Calculated properties

formula  case  functional  remark  0 K thermochemical threshold energy [eV]
gas-phase ion-pair formation e⁻ + ScCl3(OMe2) → ScCl2(OMe2)⁺ + Cl⁻ + e⁻  -  r2SCAN-D4//ωB97X-D3(BJ)  not checked against measurements  7.66
gas-phase ion-pair formation e⁻ + i-C3F7CN → CF3CF(CF2)CN⁺ + F⁻ + e⁻  parent molecule: heptafluoroisobutyronitrile  PBE0-D3(BJ)//ωB97X-D3(BJ)  not checked against measurements  11.14
the gas-phase ion-pair formation e⁻ + OCH3 → HCHO⁺ + H⁻ + e⁻  parent molecule: methoxy radical  B2GP-PLYP-D3(BJ)//ωB97X-D3(BJ)  not checked against measurements  11.18
gas-phase dissociative ionization e⁻ + GaH(NEtMe) → Ga(NEtMe)⁺ + H + 2 e⁻  -  ωB97M-V//ωB97X-D3(BJ)  not checked against measurements  8.55
the gas-phase ion-pair formation e⁻ + ZnEt(NH2) → ZnEt⁺ + NH2⁻ + e⁻  -  ωB97M-V//ωB97X-D3(BJ)  not checked against measurements  9.90
gas-phase ion-pair formation e⁻ + Zr(NMe2)(OH) → Zr(OH)⁺ + NMe2⁻ + e⁻  -  B2GP-PLYP-D3(BJ)//ωB97X-D3(BJ)  not checked against measurements; a ground state's spin is unsure  9.48
the gas-phase dissociative ionization e⁻ + SnH2(NH2) → SnH2⁺ (as loosely held pieces) + NH2 + 2 e⁻  -  B2GP-PLYP-D3(BJ)//ωB97X-D3(BJ)  not checked against measurements  9.67
gas-phase dissociative ionization e⁻ + ZnMe2(PMe3) → ZnMe2 + PMe3⁺ + 2 e⁻  -  PBE0-D3(BJ)//ωB97X-D3(BJ)  not checked against measurements  7.92
the gas-phase dissociative electron attachment e⁻ + GaMe(nPr) → Ga(nPr) + CH3⁻  -  PBE0-D3(BJ)//ωB97X-D3(BJ)  not checked against measurements  1.58
gas-phase ion-pair formation e⁻ + ZnMe(CH2Ph) → ZnMe⁻ + CH2Ph⁺ + e⁻  -  ωB97M-V//ωB97X-D3(BJ)  not checked against measurements  8.99
the gas-phase ion-pair formation e⁻ + ReS2 → ReS⁺ + S⁻ + e⁻  -  CCSD(T)//ωB97X-D3(BJ)  not checked against measurements; some of this molecule's thresholds have a large triples correction  10.98
the gas-phase dissociative ionization e⁻ + TiCl3(SMe) → TiCl3 + SMe⁺ + 2 e⁻  -  B2GP-PLYP-D3(BJ)//ωB97X-D3(BJ)  not checked against measurements  12.08
the gas-phase dissociative electron attachment e⁻ + CH2FI → CH2F⁻ + I  -  B2GP-PLYP-D3(BJ)//ωB97X-D3(BJ)  not checked against measurements  2.08
the gas-phase dissociative ionization e⁻ + SnMe(CF3) → SnMe + CF3⁺ + 2 e⁻  -  ωB97M-V//ωB97X-D3(BJ)  not checked against measurements  11.44
dissociative ionization of gaseous ZrCl₄(OH₂) to ZrCl₄⁺ + H₂O + 2e⁻ by electron impact  -  r2SCAN-D4//ωB97X-D3(BJ)  not checked against measurements  11.68
gas-phase dissociative electron attachment e⁻ + Ge(allyl)2 → Ge(allyl)⁻ + allyl  -  r2SCAN-D4//ωB97X-D3(BJ)  not checked against measurements  1.16
gas-phase dissociative ionization e⁻ + SiHMe → SiMe⁺ + H + 2 e⁻  -  B2GP-PLYP-D3(BJ)//ωB97X-D3(BJ)  not checked against measurements  10.08
gas-phase ion-pair formation e⁻ + Ta(iPr)Cl4 → TaCl4⁻ + iPr⁺ + e⁻  -  r2SCAN-D4//ωB97X-D3(BJ)  not checked against measurements; a ground state's spin is unsure  7.68
gas-phase dissociative ionization e⁻ + PhOMe → C7H7O⁺ (SMILES [CH2]Oc1ccccc1) + H + 2 e⁻  parent molecule: anisole  r2SCAN-D4//ωB97X-D3(BJ)  -  10.94
gas-phase dissociative electron attachment e⁻ + SnH(OMe) → Sn(OMe) + H⁻  -  CCSD(T)//ωB97X-D3(BJ)  not checked against measurements  1.96
the gas-phase dissociative ionization e⁻ + ZnH(NEtMe) → ZnH⁺ + NEtMe + 2 e⁻  -  B2GP-PLYP-D3(BJ)//ωB97X-D3(BJ)  not checked against measurements  10.91
gas-phase dissociative ionization e⁻ + dmamp → CH2NMe2 + Me2CO⁺ + 2 e⁻  parent molecule: 1-dimethylamino-2-methyl-2-propoxyl radical  PBE0-D3(BJ)//ωB97X-D3(BJ)  not checked against measurements  9.25
electron-induced dipolar dissociation of gaseous TeBr(NH₂) into TeBr⁺ and NH₂⁻  -  ωB97M-V//ωB97X-D3(BJ)  not checked against measurements  10.32
Ga(O₂CH)⁻ (rearranged structure) + O₂CH product channel of electron attachment to Ga(O₂CH)₂ in the gas phase  -  PBE0-D3(BJ)//ωB97X-D3(BJ)  not checked against measurements  2.07
the gas-phase dissociative ionization e⁻ + InH2(NHtBu) → InH2 + NHtBu⁺ (rearranged) + 2 e⁻  -  r2SCAN-D4//ωB97X-D3(BJ)  not checked against measurements  7.83
gas-phase dissociative ionization e⁻ + nBu → nPr + CH2⁺ + 2 e⁻  parent molecule: butyl radical  ωB97M-V//ωB97X-D3(BJ)  not checked against measurements  14.48
gas-phase dissociative electron attachment e⁻ + Ni(CO)3(CNMe) → Ni(CO)2(CNMe)⁻ + CO  CNMe: methyl isocyanide  r2SCAN-D4//ωB97X-D3(BJ)  not checked against measurements  0.41
the gas-phase dissociative electron attachment e⁻ + 4-ClC6H4NH2 → C6H4Cl (SMILES Clc1cc[c]cc1) + NH2⁻  parent molecule: 4-chloroaniline  r2SCAN-D4//ωB97X-D3(BJ)  not checked against measurements  3.67
GeH₂⁻ formation by electron attachment to gas-phase GeH₂Cl with loss of a neutral chlorine atom  -  PBE0-D3(BJ)//ωB97X-D3(BJ)  not checked against measurements  1.98
dissociative ionization of gaseous MoCl(CO) by electron impact to give MoCl + CO⁺ + 2 e⁻  -  CCSD(T)//ωB97X-D3(BJ)  not checked against measurements  15.40
gas-phase ion-pair formation e⁻ + Si(NSi2H6) → Si⁻ + NSi2H6⁺ (rearranged) + e⁻  -  r2SCAN-D4//ωB97X-D3(BJ)  not checked against measurements  8.83
TaI₄ + I⁻ channel of DEA to gaseous TaI₅  -  r2SCAN-D4//ωB97X-D3(BJ)  not checked against measurements  -1.02